1. TlReO4 in Pnma: DFT-r2SCAN ΔEf -1.64 eV per atom
2. Cs2CaSnO4 in No. 62: DFT-r2SCAN density 4.65 g/cm³, energy relative to competing phases 46 meV atom⁻¹, atomisation energy per atom 4.33 eV per atom
3. MgB4O7 (magnesium tetraborate) in No. 148, gap: G0W0: the Bethe-Salpeter equation (on r²SCAN's bands) BSE binding energy of the lowest singlet exciton 1.260 eV, E(first bright exciton) − E(S1) 0.000 meV, energy of the first non-dark singlet exciton relative to the lowest singlet 0.000 meV, total oscillator strength per unit volume of the lowest-energy bright exciton 0.47 per nm³, oscillator strength f of the lowest-energy bright exciton, maximized over light polarization 0.7 per nm³, exciton singlet–triplet splitting 351.0 meV
4. KSH (potassium hydrogen sulfide) in No. 160: r²SCAN+rVV10 density 1.79 g/cm³, energy relative to competing phases -171 meV atom⁻¹, atomisation energy per atom 3.03 eV per atom; vs observed: KSH (rhombohedral, R-3m): density 1.69 g/cm³ (directly measured, not from X-rays)
5. BaAl(BO3)F2 in P-62c: DFT-r2SCAN optical dielectric constant 2.67, frequency of the lowest Γ-point optical mode 80 cm^-1, maximum zone-center phonon frequency with LO-TO splitting 1384 cm^-1
6. InGeTe3 in R-3: r²SCAN+rVV10 calculated band-gap energy 0.87 eV
7. NaAuO2 (sodium aurate) in No. 63: DFT-r2SCAN highest hole effective mass in any crystal direction 4.47 m0, splitting between the top two valence bands at the VBM 0.18 eV, minimum energy separation to the next conduction band for states near the CBM 0.00 eV, minimum splitting between the top two valence bands near the VBM 0.01 eV, abs(Ec↑ − Ec↓) 0.00 eV, depth of the highest opposite-spin valence state below the valence band maximum 0.00 eV
8. La2Yb in No. 71: DFT-r2SCAN density 6.91 g/cm³, atomisation energy per atom 3.27 eV per atom, Fermi-level density of states 1.86 per eV per atom
9. ordered PtSe0.25S0.75 in No. 121, temperature: 300: Boltzmann equation in PET-MAD, on a structure that the potential relaxed and DFT didn't relative weight of the Wigner coherence term in κ_lat at 300 K (BTE with an ML interatomic potential) 0.0 %, relative contribution of four-phonon processes to the scattering of heat-carrying modes at 300 K, from the Boltzmann transport equation with a machine-learned potential 9 %, phonon mean-free-path at a normalised accumulated thermal conductivity of 0.5 at 300 K (Peierls–Boltzmann equation, ML interatomic potential) 182.0 nm
10. MgCdGeSe4 in Pnma: DFT-r2SCAN static dielectric constant ε0 12.6
11. LaCo3O6 in C2/m: r²SCAN+U mean atomic volume 11.6 A^3/atom
12. K2BeSnSb2 in No. 160: DFT-r2SCAN mean atomic volume 32.1 A^3/atom